Computed values

HfPd₆Sn (P4/mmm, #123) was studied in r2SCAN, where its elastic constant C11 equals 258 GPa, its elastic constant C12 equals 139 GPa, its elastic constant C13 equals 139 GPa, its elastic constant C33 equals 249 GPa, its elastic constant C44 equals 90.7 GPa and its elastic constant C66 equals 91.8 GPa. ordered FeAs₀.₅P₁.₅ (Pm, #6) was studied in r2SCAN, where its elastic constant C44 equals 107 GPa, its elastic constant C55 equals 197 GPa, its elastic constant C66 equals 194 GPa, its elastic constant C15 equals -2.3 GPa, its elastic constant C25 equals -1.8 GPa and its elastic constant C35 equals -7.8 GPa. Ti₆RhSb₂ (P6̄2m, #189) was studied in r2SCAN, where its elastic constant C11 equals 225 GPa, its elastic constant C12 equals 109 GPa, its elastic constant C13 equals 87.9 GPa, its elastic constant C33 equals 186 GPa and its elastic constant C44 equals 81.0 GPa. CaYBi (I4/mmm, #139) was studied in r2SCAN+rVV10, where its elastic constant C11 equals 68.9 GPa, its elastic constant C12 equals 22.2 GPa, its elastic constant C13 equals 27.9 GPa, its elastic constant C33 equals 94.8 GPa, its elastic constant C44 equals 24.8 GPa and its elastic constant C66 equals 35.1 GPa.